tetragonal LaRhPtGe₂ (space group P4/nmm, No. 129) by DFT (r2SCAN) -> real part ε_1 of the complex permittivity for 633 nm light 0.02, optical dielectric constant (imaginary part, 633 nm) 16
Y3Mg7Ru (space group P63/mmc) by DFT (r2SCAN) -> real part ε_1 of the complex permittivity for 633 nm light -11, optical dielectric constant (imaginary part, 633 nm) 13
hexagonal CaCu₄Ga (space group P6̄m2, No. 187) by DFT (r2SCAN) -> real part ε_1 of the complex permittivity for 633 nm light -11, optical dielectric constant (imaginary part, 633 nm) 7.2
hexagonal ScPtSn (space group P6̄2c, No. 190) by DFT (r2SCAN) -> real part ε_1 of the complex permittivity for 633 nm light 9.4, optical dielectric constant (imaginary part, 633 nm) 22
orthorhombic YCo₂SiC (space group Cmcm, No. 63) by DFT (r2SCAN) -> real part ε_1 of the complex permittivity for 633 nm light 3.1, optical dielectric constant (imaginary part, 633 nm) 24
tetragonal Pt₈Zn₂As (space group P4/mmm, No. 123) by DFT (r2SCAN) -> real part ε_1 of the complex permittivity for 633 nm light -12, optical dielectric constant (imaginary part, 633 nm) 33
orthorhombic Pd₈AlSb₂ (space group Immm, No. 71) by DFT (r2SCAN) -> real part ε_1 of the complex permittivity for 633 nm light -6.8, optical dielectric constant (imaginary part, 633 nm) 19
LaGaSi (space group I41md) by DFT (r2SCAN) -> real part ε_1 of the complex permittivity for 633 nm light 0.00, optical dielectric constant (imaginary part, 633 nm) 16
CrMnSb2 (space group P-3m1) by DFT (r2SCAN) -> real part ε_1 of the complex permittivity for 633 nm light 2.8, optical dielectric constant (imaginary part, 633 nm) 15
HfPtCuAl (space group F-43m) by DFT (r2SCAN) -> real part ε_1 of the complex permittivity for 633 nm light -3.9, optical dielectric constant (imaginary part, 633 nm) 17
tetragonal LaEu₂SnN (space group P4/mmm, No. 123) by r2SCAN+rVV10 -> real part ε_1 of the complex permittivity for 633 nm light 6.8, optical dielectric constant (imaginary part, 633 nm) 13
Y2NiRh2 (space group Immm) by DFT (r2SCAN) -> real part ε_1 of the complex permittivity for 633 nm light 1.3, optical dielectric constant (imaginary part, 633 nm) 24
monoclinic Y₂Pt₂Ga₃ (space group C2/m, No. 12) by DFT (r2SCAN) -> real part ε_1 of the complex permittivity for 633 nm light -4.3, optical dielectric constant (imaginary part, 633 nm) 17
tetragonal SrScCu₂ (space group P4/mmm, No. 123) by DFT (r2SCAN) -> real part ε_1 of the complex permittivity for 633 nm light -0.14, optical dielectric constant (imaginary part, 633 nm) 10
cubic YbNi₄Tl (space group F4̄3m, No. 216) by DFT (r2SCAN) -> real part ε_1 of the complex permittivity for 633 nm light -11, optical dielectric constant (imaginary part, 633 nm) 16
orthorhombic SmIrSb (space group Pnma, No. 62) by DFT (r2SCAN) -> real part ε_1 of the complex permittivity for 633 nm light 2.6, optical dielectric constant (imaginary part, 633 nm) 13
tetragonal SrCuGa₂Al (space group I4̄m2, No. 119) by DFT (r2SCAN) -> real part ε_1 of the complex permittivity for 633 nm light 6.3, optical dielectric constant (imaginary part, 633 nm) 16
hexagonal Ba₂Sr₂Zn₃Si₅ (space group P6̄m2, No. 187) by DFT (r2SCAN) -> real part ε_1 of the complex permittivity for 633 nm light 3.9, optical dielectric constant (imaginary part, 633 nm) 13
Sc4ZrRu5 (space group P4/mmm) by DFT (r2SCAN) -> real part ε_1 of the complex permittivity for 633 nm light 4.8, optical dielectric constant (imaginary part, 633 nm) 13
Pd4TlSb2As (space group Imm2) by DFT (r2SCAN) -> real part ε_1 of the complex permittivity for 633 nm light -10, optical dielectric constant (imaginary part, 633 nm) 17
LaPd4ZnAl2 (space group R-3m) by DFT (r2SCAN) -> real part ε_1 of the complex permittivity for 633 nm light -12, optical dielectric constant (imaginary part, 633 nm) 9.3
LiLuCuAl (space group F-43m) by DFT (r2SCAN) -> real part ε_1 of the complex permittivity for 633 nm light 4.7, optical dielectric constant (imaginary part, 633 nm) 18
monoclinic Sc₂RhGe₃ (space group Cm, No. 8) by DFT (r2SCAN) -> real part ε_1 of the complex permittivity for 633 nm light 1.2, optical dielectric constant (imaginary part, 633 nm) 23
tetragonal LaMg₂InGe (space group I4mm, No. 107) by DFT (r2SCAN) -> real part ε_1 of the complex permittivity for 633 nm light 0.26, optical dielectric constant (imaginary part, 633 nm) 19
orthorhombic YbPtZn (space group Pnma, No. 62) by DFT (r2SCAN) -> real part ε_1 of the complex permittivity for 633 nm light -6.7, optical dielectric constant (imaginary part, 633 nm) 18
Ca2RhPt4Ge3 (space group P-4m2) by DFT (r2SCAN) -> real part ε_1 of the complex permittivity for 633 nm light -7.5, optical dielectric constant (imaginary part, 633 nm) 18
Y2Pd3Zn (space group P63/mmc) by DFT (r2SCAN) -> real part ε_1 of the complex permittivity for 633 nm light -4.2, optical dielectric constant (imaginary part, 633 nm) 20
Sr2Pd6GaSn (space group C2/m) by DFT (r2SCAN) -> real part ε_1 of the complex permittivity for 633 nm light 1.7, optical dielectric constant (imaginary part, 633 nm) 17
monoclinic Hf₄Cu₂Zn₅ (space group P2/m, No. 10) by DFT (r2SCAN) -> real part ε_1 of the complex permittivity for 633 nm light -6.1, optical dielectric constant (imaginary part, 633 nm) 18
monoclinic Ca₃Ga₂Si₂ (space group C2/m, No. 12) by DFT (r2SCAN) -> real part ε_1 of the complex permittivity for 633 nm light 4.1, optical dielectric constant (imaginary part, 633 nm) 14
RuRhCuGe (space group F-43m) by DFT (r2SCAN) -> real part ε_1 of the complex permittivity for 633 nm light 0.96, optical dielectric constant (imaginary part, 633 nm) 16
tetragonal Nb₂Mo (space group I4/mmm, No. 139) by DFT (r2SCAN) -> real part ε_1 of the complex permittivity for 633 nm light -3.0, optical dielectric constant (imaginary part, 633 nm) 27